Simulation summary

trigonal Sr3Mn2AlO9 (space group P-3m1) | r²SCAN+U | total magnetic moment per atom: 0.00 μ_B/atom
Ti9NbZn2 (space group P4/mmm) | r2SCAN meta-GGA | total magnetic moment per atom: 0.00 μ_B/atom
triclinic Cu3OF5 (space group P-1) | r2SCAN meta-GGA | total magnetic moment per atom: 0.22 μ_B/atom
NbNi5 (space group F-43m) | r2SCAN meta-GGA | total magnetic moment per atom: 0.12 μ_B/atom
rhombohedral FeTi3Sb2(PO4)6 (space group R3) | r²SCAN+U | total magnetic moment per atom: 0.17 μ_B/atom
tetragonal La3In2 (space group P4/mbm) | r2SCAN meta-GGA | total magnetic moment per atom: 0.00 μ_B/atom
monoclinic Ti5Rh6In (space group P2/m) | r2SCAN meta-GGA | total magnetic moment per atom: 0.00 μ_B/atom
cubic MgCdCr4O8 (space group F-43m) | r²SCAN+U | total magnetic moment per atom: 0.00 μ_B/atom
orthorhombic FrCeZnSe3 (space group Cmcm) | r²SCAN+rVV10 | total magnetic moment per atom: 0.00 μ_B/atom
CoPt8Cu2 (space group C2/m) | r2SCAN meta-GGA | total magnetic moment per atom: 0.31 μ_B/atom
orthorhombic Ni2IrCu (space group Cmmm) | r2SCAN meta-GGA | total magnetic moment per atom: 0.33 μ_B/atom
Ba5H4S2 (space group R-3m) | r²SCAN+rVV10 | total magnetic moment per atom: 0.18 μ_B/atom
rhombohedral ZnFe2O4 (space group R3m) | r²SCAN+U | total magnetic moment per atom: 0.71 μ_B/atom
Ca8ZnIn2 (space group C2/m) | r2SCAN meta-GGA | total magnetic moment per atom: 0.00 μ_B/atom
NbFe3Ni12 (space group P4/mmm) | r2SCAN meta-GGA | total magnetic moment per atom: 0.00 μ_B/atom
AgPuTe2 (space group P-421m) | r²SCAN+rVV10 | total magnetic moment per atom: 1.25 μ_B/atom